DFT results

| compound | symmetry | case | method | remark | result |
|---|---|---|---|---|---|
| Ca3C3Se | P1 | 300 K | DFT (r2SCAN) | - | frequency at 50% cumulative lattice thermal conductivity 65 cm⁻¹; frequency at 90% cumulative lattice thermal conductivity 178 cm⁻¹ |
| Ti5Si3 | P63/mcm | at 300 K | DFT (r2SCAN) | - | frequency at 50% cumulative lattice thermal conductivity 103 cm⁻¹; frequency at 90% cumulative lattice thermal conductivity 239 cm⁻¹ |
| BaSrZn2O2Te2 | P3m1 | at 300 K | DFT (r2SCAN) | - | median MFP of heat-carrying phonons 23 nm; median heat-carrier speed 1.7 km s⁻¹; median phonon lifetime (heat-carrying modes) 13 ps |
| LaNbO4 | P2/c | at 300 K | DFT (r2SCAN) | - | upper cut-off frequency enclosing 50% of the integrated spectral thermal conductivity κ(ω) for 100 nm grains 88 cm⁻¹; upper cut-off frequency enclosing 90% of the integrated spectral thermal conductivity κ(ω) for 100 nm grains 383 cm⁻¹ |
| BaInBF6 | P1 | - | DFT (r2SCAN) | signs depend on the cell's orientation | Pockels tensor component r33 (electronic part) -2.44 pm/V; Pockels tensor component r21 (electronic part) -0.08 pm/V; Pockels tensor component r31 (electronic part) 0.48 pm/V; Pockels tensor component r32 (electronic part) -0.27 pm/V; Pockels tensor component r22 (electronic part) -0.08 pm/V; Pockels tensor component r12 (electronic part) -0.09 pm/V |
| SmVO3 | Pnma | - | r²SCAN+U and HSE06 | - | high-frequency dielectric constant 4.79; lattice contribution to the permittivity ε_latt 14.0; refractive index 2.19; optical birefringence 0.052; electronic zero-frequency reflectivity R(0) 0.139; electronic polarisability 7.75 Å³ per formula unit |
| ZnAgAsS3 | Cc | - | DFT (r2SCAN) | - | strongest infrared line wavenumber 260 cm⁻¹; integrated intensity of the strongest infrared absorption band 257 km/mol; sum of IR intensities 1676 km/mol; maximum polar-mode LO frequency ω_LO 392 cm⁻¹ |
| Al4SrBaO8 | Imm2 | - | DFT (r2SCAN) | without LO-TO splitting | top zone-centre optical mode 911 cm⁻¹ |
| Sr3Ba3Sb2N2 | P63/mmc | p-type conduction | HSE06 with spin–orbit coupling | - | (PF/τ)_max (300 K) 3.1 ×10¹⁰ W/(m K² s); (PF/τ)_max (600 K) 10 ×10¹⁰ W/(m K² s); (PF/τ)_max (900 K) 17 ×10¹⁰ W/(m K² s) |
| Tb2Ba3O5Cl2 | I4/mmm | - | DFT (r2SCAN) | has imaginary modes; without LO-TO splitting | top zone-centre optical mode 686 cm⁻¹ |
| K3PdH5 | P4/mbm | holes | HSE06 with spin–orbit coupling | - | Seebeck coefficient S at T = 300 K and doping concentration 1e+18 cm⁻³ 557 μV/K; Seebeck coefficient S at T = 300 K and doping concentration 1e+19 cm⁻³ 361 μV/K; Seebeck coefficient S at T = 300 K and doping concentration 1e+20 cm⁻³ 179 μV/K; Seebeck coefficient S at T = 300 K and doping concentration 1e+21 cm⁻³ 71 μV/K |
| Li3CeSb2 | P-3m1 | - | DFT (r2SCAN) | - | percent change in lattice parameter a per 1% change in volume 0.33; percentage change in lattice constant c for a volume change of 1% 0.34 |
| Ir2EuP2 | P3221 | 600 K | DFT (r2SCAN) | - | third-order force as a percentage of the second-order force for classical thermal displacements 23; four-phonon scattering as a percentage of all scattering of heat-carrying phonons 8; percentage of κ_lat carried by phonon coherences 5 |
| TbIr3B2 | P6/mmm | - | r²SCAN with spin–orbit coupling | The undoped crystal's own electrons and holes change the coefficient by 10 μV/K or more up to 10²¹ per cm³ at 300 K, up to 10²¹ at 600 K and up to 10²¹ at 900 K, and the second set's often at heavier doping and lower temperature too. Those values, of which some even have their sign reversed, hang on the overlap, and on giving electrons and holes the same relaxation time. r2SCAN can close a real gap. In the DFT code and without spin-orbit coupling, HSE06 gives these bands no gap | Seebeck coefficient S_a of the undoped material at 300 K -1 μV/K; Seebeck coefficient S_a of the undoped material at 600 K -6 μV/K; Seebeck coefficient S_a of the undoped material at 900 K -14 μV/K; intrinsic Seebeck coefficient along the c axis at 300 K -16 μV/K; intrinsic Seebeck coefficient along the c axis at 600 K -29 μV/K; intrinsic Seebeck coefficient along the c axis at 900 K -36 μV/K |
| CaBi(BO3)2 | R-3 | - | DFT (r2SCAN) | - | √⟨u²⟩ per Cartesian component for Ca at 0 K 0.048 Å; √⟨u²⟩ per Cartesian component for Bi at 0 K 0.030 Å; √⟨u²⟩ per Cartesian component for B at 0 K 0.054 Å; √⟨u²⟩ per Cartesian component for O at 0 K 0.062 Å |
| RhBiO3 | R3c | - | DFT (r2SCAN) | - | √⟨u²⟩ per Cartesian component for Bi at 0 K 0.031 Å; √⟨u²⟩ per Cartesian component for Rh at 0 K 0.030 Å; √⟨u²⟩ per Cartesian component for O at 0 K 0.055 Å |